DFT results

O7 Ru2 Tl2 (space group Fd$\bar{3}$m, #227) by r²SCAN -> density 8.99 g/cm3, decomposition energy ΔE$_d$ (compound minus competing phases) -5 meV atom⁻¹, cohesive energy E$_c$ 4.35 eV per atom
PtS (platinous sulfide) (space group P4$_2$/m, #84) by Boltzmann equation in r2SCAN -> proportion of κ$_L$ due to wave-like phonon tunnelling at room temperature (Boltzmann equation, r2SCAN) 0.30 %, κ$_L$ anisotropy (max/min) at room temperature from the r²SCAN phonon BTE 1.11, lattice thermal conductivity along the least conductive direction at room temperature (BTE, r2SCAN) 29.85 W/m-K, mean relative spectral width of the phonon modes at room temperature from Boltzmann transport theory at the r²SCAN level 0.15 %, κ$_l$,avg at room temperature (r²SCAN) 32.1 W/m-K